Task: estimate the result of a mean-field microkinetic model on r²SCAN+rVV10//rev-vdW-DF2 (worse than guessing on published processes) for thermal ALD of Al3Sc on Al/Sc-terminated Al3Sc(111) from Sc(Me-amd)Cp2, then AlH3(N(CH3)3) (doses: 10 Pa for 2 s then 100 Pa for 10 s, with 5 s purges, Me-amd: N,N'-dimethylacetamidinate) (remark: this model missed its lab check; the model has no sink for the precursor's carbon, so any that stays limits growth; saturation is unsure, as dense layers rebuild the surface; the cycles deposit an excess of the co-reactant's metal, with solid AlN favoured; the co-reactant alone keeps depositing its own metal).
Answer: net Al growth per cycle (400 °C) 1000 atoms/nm² and net Sc growth per cycle (400 °C) 0.00 atoms/nm²

Task: estimate the result of a mean-field microkinetic model on r²SCAN+rVV10//rev-vdW-DF2 (worse than guessing on published processes) for thermal ALD of CuAl2 on Al-terminated θ-CuAl2(001) from Cu(P(CH3)3)Cp, then Al(CH3CH(CH2)CH3)3 (doses: 10 Pa for 2 s then 100 Pa for 10 s, with 5 s purges) (remark: this model missed its lab check; the precursor already loosens a ligand as it lands; the model has no sink for the precursor's carbon, so any that stays limits growth; saturation is unsure, as dense layers rebuild the surface; growth, off the film's composition, with solid C favoured; the co-reactant alone keeps depositing its own metal).
Answer: net Al growth per cycle (200 °C) 0.88 atoms/nm²

Q: What does a mean-field microkinetic model on rev-vdW-DF2 (worse than guessing on published processes) give for thermal ALD of CuAl on Al/Cu-terminated η2-CuAl(001) (axes b < c < a) from Cu(dmap)2, then Al(CH3)3, then H2 (doses: 10 Pa for 2 s then 100 Pa for 10 s then 100 Pa for 10 s, with 5 s purges, dmap: 1-dimethylamino-2-propoxide) (remark: this model missed its lab check; growth from the precursor alone may be false; the precursor already loosens a ligand as it lands; the model has no sink for the precursor's carbon, so any that stays limits growth; saturation is unsure, as dense layers rebuild the surface; unlimited, CVD-like growth from an endless supply of gas, off the film's composition, with solid C favoured; not yet steady)?
A: The net Al growth per cycle (200 °C) is 0.030 atoms/nm² and the net Cu growth per cycle (200 °C) is 1.9 atoms/nm².

Task: estimate the result of a mean-field microkinetic model on rev-vdW-DF2 (worse than guessing on published processes) for thermal ALD of ZrAl3 on Al-terminated D023-ZrAl3(110) from Zr(N(CH3)2)4, then AlH3(N(CH3)3) (doses: 10 Pa for 2 s then 100 Pa for 10 s, with 5 s purges) (remark: this model missed its lab check; growth from the precursor alone may be false; the model has no sink for the precursor's carbon, so any that stays limits growth; some by-products' volatility is assumed; saturation is unsure, as dense layers rebuild the surface; the cycles deposit an excess of the co-reactant's metal, off the film's composition, with solid AlN favoured; the amount may depend on the film's assumed reach; the co-reactant alone keeps depositing its own metal; the precursor alone deposits more if its residues can form a compound; the cycles swing, perhaps falsely, and their mean is taken).
Answer: net Al growth per cycle (300 °C) 80000 atoms/nm² and net Zr growth per cycle (300 °C) 15 atoms/nm²

Q: What does a mean-field microkinetic model on rev-vdW-DF2 (worse than guessing on published processes) give for thermal ALD of Al3Ti on Al-terminated Al3Ti(110) from Ti(CH3)2Cp2, then AlH3(N(CH3)3) (doses: 10 Pa for 2 s then 100 Pa for 10 s, with 5 s purges) (remark: this model missed its lab check; the model has no sink for the precursor's carbon, so any that stays limits growth; the cycles deposit an excess of the co-reactant's metal; the co-reactant alone keeps depositing its own metal)?
A: The net Al growth per cycle (100 °C) is 700000 atoms/nm² and the net Ti growth per cycle (100 °C) is 0.00 atoms/nm².

Q: What does a mean-field microkinetic model on rev-vdW-DF2 (worse than guessing on published processes) give for thermal ALD of RhAl on Al/Rh-terminated RhAl(110) from RhH(PF3)4, then Al(CH3)2Cl, then H2 (doses: 10 Pa for 2 s then 100 Pa for 10 s then 100 Pa for 10 s, with 5 s purges) (remark: this model missed its lab check; growth from the precursor alone may be false; no growth of RhAl, with solid C favoured; that may be false, as this functional puts deposition too far uphill)?
A: The net Al growth per cycle (400 °C) is 0.062 atoms/nm² and the net Rh growth per cycle (400 °C) is 0.030 atoms/nm².

Task: estimate the result of a mean-field microkinetic model on RPBE//rev-vdW-DF2 (worse than guessing on published processes) for three-step thermal ALD of NiAl with Ni(CO)4, Al(CH3)2Cl and H2 pulses, in that order, on NiAl(110) with mixed Al–Ni termination (doses: 10 Pa for 2 s then 100 Pa for 10 s then 100 Pa for 10 s, with 5 s purges) (remark: this model missed its lab check; growth from the precursor alone may be false; the model has no sink for the precursor's carbon, so any that stays limits growth; unlimited, CVD-like growth from an endless supply of gas, off the film's composition).
Answer: net Al growth per cycle (400 °C) 36 atoms/nm² and net Ni growth per cycle (400 °C) 3000 atoms/nm²

Task: estimate the result of a mean-field microkinetic model on rev-vdW-DF2 (worse than guessing on published processes) for thermal ALD of Ni2Al3 on Al-terminated Ni2Al3(10-11) from Ni(iPr-amd)2, then Al(CH3CH(CH2)CH3)3 (doses: 10 Pa for 2 s then 100 Pa for 10 s, with 5 s purges, iPr-amd: N,N'-diisopropylacetamidinate) (remark: this model missed its lab check; the precursor already loosens a ligand as it lands; the model has no sink for the precursor's carbon, so any that stays limits growth; saturation is unsure, as dense layers rebuild the surface; growth, off the film's composition, with solid AlN favoured; the co-reactant alone keeps depositing its own metal).
Answer: net Al growth per cycle (200 °C) 1.1 atoms/nm² and net Ni growth per cycle (200 °C) 0.43 atoms/nm²